{"compound": "Sr2OsH6", "space_group": "Fm-3m", "system": "(110) surface, 5.3 Å film", "method": "HSE", "IP [eV]": 4.31}
{"compound": "orthorhombic Rb2Pt3S4", "space_group": "Fmmm", "system": "point defect V_{Pt}⁰ (site 2 of 2), 36-atom cell, chemical potentials of the pure elements", "method": "LDA", "remark": "doubtful: it includes the strain energy of another functional's geometry", "E_form [eV]": 1.81}
{"compound": "tetragonal HfZrAg2 (110)", "space_group": "P4mm", "system": "12.1 Å thick", "method": "GGA-PBEsol", "density of electronic states g(E) within roughly 0.2 eV on either side of the Fermi level [states/eV per atom]": 0.690}
{"compound": "MgNi4P2", "space_group": "P42/mnm", "system": "neutral P-on-Ni antisite, 28-atom cell, from the pure elements", "method": "GGA-PBEsol", "E_form [eV]": 1.44}
{"compound": "orthorhombic Si4C3Ge", "space_group": "Pmc21", "method": "HSE12", "calculated bandgap energy [eV]": 1.56}
{"compound": "EuIn4", "system": "(110) surface slab, thickness ≈ 9 Å, Sn substituted for the outermost In", "method": "r²SCAN", "remark": "doubtful", "density of electronic states g(E) within roughly 0.2 eV on either side of the Fermi level [states/eV per atom]": 0.475}
{"compound": "La2RhSn4", "space_group": "Amm2", "system": "(110) surface, 8.1 Å film", "method": "PET-OMat-S (machine-learned potential)", "surface energy per unit area [J m-2]": 0.80}
{"compound": "tetragonal MnCu4S5 (100)", "space_group": "I-4", "system": "16.2 Å thick", "method": "HSE", "magnetic moment [μB/atom]": 0.10}
{"compound": "Ni2AuSn2", "space_group": "P3m1", "method": "GGA-PBEsol", "density of electronic states g(E) within roughly 0.4 eV on either side of the Fermi level [states/eV per atom]": 0.395}
{"compound": "Ag8In3", "space_group": "C2/m", "system": "(110) surface, 3.7 Å film", "method": "LDA", "remark": "doubtful: it includes the strain energy of another functional's geometry", "surface energy per unit area [J m-2]": 1.10}
{"compound": "trigonal Pb6Se5Te (10-10)", "space_group": "P-3m1", "system": "3.8 Å thick", "method": "HSE", "calculated bandgap energy [eV]": 1.25}
{"compound": "monoclinic RhSi2", "space_group": "C2/m", "system": "point defect Co_{Rh} (site 2 of 2), sublattice concentration 1/12", "method": "GGA-PBEsol", "lattice parameter a [Å]": 5.553, "b lattice parameter [Å]": 11.01, "c lattice constant [Å]": 5.552, "mean dopant-site bond length (CN = 9) [Å]": 2.395, "per-atom volume change ΔV/V_0 [%]": -1.241}
{"compound": "stannite Cu2HgGeTe4 (100)", "system": "15.3 Å thick", "method": "r²SCAN", "IP [eV]": 4.78}
{"compound": "orthorhombic Ca3Sn2O7", "space_group": "Cmc21", "system": "point defect N_{O} (next to 2 Ca and 2 Sn), sublattice concentration 1/14", "method": "SCAN+rVV10", "cell spin magnetic moment [μB]": 1.001, "highest spin moment of any atom [μB]": 0.591}
{"compound": "orthorhombic AlBP2 (100)", "space_group": "Pmn21", "system": "8.6 Å thick", "method": "SCAN+rVV10", "calculated lowest direct bandgap [eV]": 1.977}
{"compound": "Ti2PtNiSi2", "space_group": "R3m", "system": "neutral Ti vacancy (10-fold site), 24-atom cell, from the pure elements", "method": "GAM", "E_form [eV]": 3.08}
{"compound": "Ti3Ru4Al", "space_group": "Pmmm", "system": "neutral Ti vacancy (14-fold site), 32-atom cell", "method": "r²SCAN", "average outward relaxation of the first-neighbor shell around the defect [Å]": -0.023, "maximum atomic displacement in the host lattice [Å]": 0.084}
{"compound": "trigonal AlSiO3", "space_group": "P-31m", "method": "SevenNet-l3i5 (machine-learned potential)", "incompressibility [GPa]": 120}
{"compound": "A15 Mo3Ir", "system": "point defect Fe_{Ir}, sublattice concentration 1/8", "method": "GGA-PBEsol", "density of electronic states g(E) within roughly 0.4 eV on either side of the Fermi level [states/eV per atom]": 1.034, "spin polarization P close to the Fermi level [%]": 0.63, "cell spin magnetic moment [μB]": 2.966, "highest spin moment of any atom [μB]": 2.162}
{"compound": "Ti3MoC4", "space_group": "I4/mmm", "method": "PET-OMat-S (machine-learned potential)", "volume per atom [Å³ per atom]": 10.2}
{"compound": "SrPtH4", "space_group": "Immm", "system": "(001) surface, 7.0 Å film", "method": "GGA-PBEsol", "IP [eV]": 6.01}
{"compound": "tetragonal TiCuAl4", "space_group": "I4/mmm", "system": "point defect Ge_{Al}, 6.25% Ge substitution", "method": "GGA-PBEsol", "density of electronic states g(E) within roughly 0.4 eV on either side of the Fermi level [states/eV per atom]": 0.747}
{"compound": "LaRu2SiAs", "space_group": "I4mm", "system": "(100) surface, 6.3 Å film", "method": "r²SCAN", "E_vac − E_F [eV]": 3.99}
{"compound": "orthorhombic MgLaSn", "space_group": "Fmmm", "method": "r2SCAN+SOC", "volume per atom [Å³ per atom]": 29.0}